[a fit to the RPA's screening (on r2SCAN's bands)] coccinite (mercury(II) iodide): inverse screening length = 1.13 Å⁻¹